At the transition-state theory on r2SCAN+rVV10 (no better than guessing on published processes) level, the initial uptake of tricarbonyl(trimethylenemethane)ruthenium after the inhibitor acetic acid (100 Pa; a full layer wherever it stays) on bare TiN(100) versus amorphous SiO2 with 4.1 OH per nm² (precursor at 10 Pa) (remark: this method missed its lab check on sticking probabilities; first steps on ideal surfaces, not a film's selectivity; one patch of a glass that a learned potential made; the reference surface relaxed to a lower form; the slab has a lower form; this approach missed its lab check on selectivity; uptake on SiO2 may be too high; uptake on TiN(100) may be too low) shows a log10 of the uptake rate on TiN(100) over that on SiO2 (150 °C) of -19.2 and a log10 of the uptake rate on TiN(100) over that on SiO2 (250 °C) of -15.7.